Calculated properties

## KAuBr$_{3}$ (potassium gold bromide) (#12), (100) surface, 21.5 Å slab
DFT (r2SCAN) results
electron affinity: 5.05 eV

## lithium arsenide (Li$_{3}$As) (#194), (0001) surface, 3.9 Å slab
TASK results
electron affinity: 0.46 eV

## Cd$_{2}$HgS$_{3}$ (cadmium mercury sulfide) (#36), (100) surface, 12.4 Å slab
hybrid DFT (HSE06) results
electron affinity: 4.27 eV

## MgCdZnSe$_{3}$ (magnesium cadmium zinc selenide) (#156), (11$\bar{2}$0) surface, 6.2 Å slab
hybrid DFT (HSE06) results
electron affinity: 3.45 eV

## LaOH (R-3m), (11-20) surface, 4.0 Å film
HISS results
electron affinity: 0.96 eV

## LiBaP (lithium barium phosphide) (#194), (11$\bar{2}$0) surface, 11.2 Å slab
MS2 results
electron affinity: 2.06 eV

## gadolinium pyrogermanate (Gd$_{2}$Ge$_{2}$O$_{7}$) (#12), (110) surface, 16.6 Å slab
DFT (PBEsol) results
electron affinity: 3.25 eV

## calcium pyroniobate (Ca$_{2}$Nb$_{2}$O$_{7}$) (#12), (110) surface, 16.4 Å slab
DFT (r2SCAN) results
electron affinity: 2.71 eV

## BiIn$_{2}$Sb$_{3}$Te$_{9}$ (#8), ultrathin sheet, layer count 1
HSE06+D3 results
electron affinity: 4.68 eV

## Sc$_{3}$BiS$_{6}$ (scandium bismuth sulfide) (#11), (010) surface, 5.6 Å slab
DFT (PBEsol) results
electron affinity: 4.46 eV

## rutile germania(100) surface, 11.1 Å slab
rSCAN results
electron affinity: 6.10 eV

## Be$_{2}$HgZn$_{3}$S$_{6}$ (beryllium mercury zinc sulfide) (#5), (100) surface, 11.1 Å slab
DFT (PBEsol) results
electron affinity: 3.82 eV